1. (Sc, Sb) co-doped anatase TiO₂ (1 Sc_Ti + 1 Sb_Ti in 16 f.u.), most stable configuration found, stress-free, Pm symmetry: PBEsol (remark: not checked against measurements) min. optical phonon freq. at Γ (48 atoms/cell, no NAC) 53 cm^-1, frequency of the highest zone-center optical mode (48 atoms per cell, no LO/TO splitting) 825 cm^-1